Computed values

When Pb2ZrTiO6 [Pmm2] (started as Pm) is calculated with SevenNet-0 (machine-learned potential), the formation energy is -2.40 eV/atom. We ran DFT (PBEsol) on SnWO5 [I4mm, #107] (5 GPa) and found that its calculated smallest direct gap is 2.616 eV. We ran DFT (PBEsol) on Ba8P4OH2 [I4/mmm] and found that its calculated smallest direct gap is 0.565 eV. When Cs4BiVCl12 [R-3m, #166] is calculated with DFT (PBE), the magnetic moment is 0.00 μB/atom. We ran DFT (PBEsol) on ZrNiSi2 [Pmn21] (+1.5% biaxial strain in the (100) plane) and found that its lattice constant a is 3.802 Å, its lattice constant b is 5.729 Å, its lattice constant c is 5.255 Å, its density is 5.980 g/cm³, its mean distance to the nearest neighbour is 2.444 Å and its shortest distance from Zr to its first shell of neighbours is 2.725 Å. We ran PBEsol0 on zinc-blende GaAs [F-43m] (-3% biaxial strain in the (001) plane) and found that its calculated smallest direct gap is 1.868 eV. In the lab, unstrained GaAs (zincblende, F-43m) shows a band gap of 1.4 eV. We ran rSCAN on PtNi3Si4 [Cmc2_1, #36] and found that its density of states within about 0.4 eV of the Fermi level is 0.272 states/eV per atom. We ran DFT (PBEsol) on KH2PO3S [Cm, #8] and found that its calculated band gap is 4.63 eV.